Calculated properties

Compound  Symmetry  Theory  Formation enthalpy [eV/atom]
Ni₆PdPt  Cm, monoclinic  r2SCAN  -0.03